Cr6SnSi (P3)
functional: PET-OMat-S (machine-learned potential)
mean atomic volume: 13 Å³ per atom

W4ReMo3Sn4 (Amm2), -0.75% biaxial strain in the (100) plane
functional: DFT-r2SCAN
mean atomic volume: 18 Å³ per atom